Calculated properties

Crystal, Space group, System, Theory, Remark, Result
TaNi2P2, -, "thin film exposing the (11-20) face, thickness ≈ 15 Å, indices referred to the ordered cell", DFT-PBEsol, -, a-axis lattice constant 5.722 angstrom; lattice constant b 6.327 angstrom; mean nearest-neighbour distance 2.229 angstrom; vertical distance between the top and bottom atoms 13.06 angstrom
IrIn3, Pnma, "(100)-oriented surface, 7.5 Å thin film", DFT-PBEsol, -, surface energy γ 1.17 J/m2
β-Nb2C, -, "point defect Hf_Nb, on 1 of 18 sublattice sites", DFT-HSE06, -, "near-Fermi-level density of states (DOS, window half-width ≈ 0.4 eV) 0.374 states/eV per atom"
BaAgF5, P-1, "(100) surface, 8.3 Å film", DFT-HSE06, -, E_vac − E_VBM 8.43 eV
Co3Pt5, Cmmm, -, DFT-r2SCAN, doubtful, "near-Fermi-level density of states (DOS, window half-width ≈ 0.4 eV) 0.743 states/eV per atom; spin polarization near EF -39.47 %"
Ni4S, P-421c, -, PET-OMat-S (machine-learned potential), -, single-crystal elastic constant C44 42.54 GPa; ν_VRH 0.364; polycrystalline longitudinal sound velocity 5.471 km/s; polycrystalline transverse sound velocity 2.530 km/s; θD from the mean sound velocity 379.5 K
GeSSe, Pmm2, "two-dimensional crystal, layer number N = 1", MS1, doubtful, electron affinity 3.79 eV
tetragonal scheelite BiVO4, -, "point defect Ti_V, on 1 of 4 sublattice sites", DFT-PBEsol, -, calculated largest gap near EF 1.895 eV; calculated HOMO-LUMO energy gap ΔEHL 0.000 eV
ScPdNiGa, F-43m, "(110)-oriented surface, 4.3 Å thin film", DFT-PBEsol, -, surface energy γ 1.33 J/m2
TaNb2Mo3, Pmma, "(001) surface, 9.6 Å film", HSE12s+SOC, doubtful: it includes the strain energy of another functional's geometry, surface energy γ 3.57 J/m2
AuPd2InSn2, P-3m1, "(11-20)-oriented surface, 6.8 Å thin film", r2SCAN+SOC, doubtful: it includes the strain energy of another functional's geometry, surface energy γ 0.68 J/m2
CaPd2P2, P2/m, "point defect Ba_Ca, on 1 of 6 sublattice sites", DFT-r2SCAN, -, "near-Fermi-level density of states (DOS, window half-width ≈ 0.4 eV) 0.332 states/eV per atom"
Hf3ZrS2Se6, P3m1, "point defect N_S (site 1 of 2), on 1 of 8 sublattice sites", rVV10, doubtful, substitution energy 1.42 eV
Ca9Mg9Pd16Au2Si18, C2/m, dopants far apart, DFT-r2SCAN, doubtful, pairwise interaction energy ΔE_int (positive = repulsive) -0.002 eV
Mn3CuO4, Fmmm, -, DFT-r2SCAN, -, magnetic moment per atom 1.32 Bohr magnetons per atom
NpS, Fm-3m, "(001)-oriented surface, 8.1 Å thin film", HISS, -, magnetic moment per atom 2.01 Bohr magnetons per atom
TaWSe4, Pmma, -, rVV10, -, calculated VBM–CBM gap 0.00 eV
CdGa2SnO6, C2/c, "(001)-oriented surface, 5.5 Å thin film", DFT (LDA), -, E_vac − E_VBM 6.36 eV
D022 Pd3In, -, "point defect Ni_In, on 1 of 8 sublattice sites", DFT-r2SCAN, doubtful, substitution energy 2.36 eV
Ga8Al3, C2/m, "(100) surface, 12.8 Å film", DFT-PBEsol, doubtful, "near-Fermi-level density of states (DOS, window half-width ≈ 0.2 eV) 0.362 states/eV per atom"
SrMg2PtGe, I4mm, "(100)-oriented surface, 6.6 Å thin film", r2SCAN+SOC, -, "near-Fermi-level density of states (DOS, window half-width ≈ 0.2 eV) 0.524 states/eV per atom"
ScGeBiTe4, R3m, -, vdW-DF2, doubtful: it includes the strain energy of another functional's geometry, E_form -0.45 eV per atom
YSeO3F, P21/c, -, HISS, -, calculated largest gap near EF 6.668 eV; calculated HOMO-LUMO energy gap ΔEHL 6.668 eV
Cd5S2Se3, Imm2, "(100)-oriented surface, 6.3 Å thin film", DFT-HSE06, -, surface energy γ 0.37 J/m2